First-principles data

wurtzite MgSe in P6<sub>3</sub>mc, ε_[1-100] = +0.75%, uniaxial; r²SCAN; volume per atom: 26.2 Å3/atom
monoclinic RbCs3KF5 in Cm, No. 8; HSE; volume per atom: 25.2 Å3/atom